Ta at an Ni site in a-Ni50Zr50, averaged over the different sites by RPBE on r²SCAN geometries (remark: the same calculation in r2SCAN missed its lab check; a learned potential made the glass; only 1 site gave a value; sites were chosen for an easy hop of the host's atom) → relative activation energy for vacancy hopping vs Ni (barrier difference less binding) -0.10 eV
Sn at an Ni site in a-Ni50Zr50, averaged over the different sites by RPBE on r²SCAN geometries (remark: the same calculation in r2SCAN missed its lab check; a learned potential made the glass; some hops differ from the host atom's; only 2 sites gave a value; sites were chosen for an easy hop of the host's atom) → relative activation energy for vacancy hopping vs Ni (barrier difference less binding) -0.46 eV
Bi at an Ni site in a-Ni50Zr50, averaged over the different sites by RPBE on r²SCAN geometries (remark: the same calculation in r2SCAN missed its lab check; a learned potential made the glass; only 1 site gave a value; sites were chosen for an easy hop of the host's atom) → relative activation energy for vacancy hopping vs Ni (barrier difference less binding) -0.43 eV
Ge at an Ni site in a-Ni50Ta50, averaged over the different sites by RPBE on r²SCAN geometries (remark: the same calculation in r2SCAN missed its lab check; a learned potential made the glass; only 2 sites gave a value; sites were chosen for an easy hop of the host's atom) → relative activation energy for vacancy hopping vs Ni (barrier difference less binding) -0.34 eV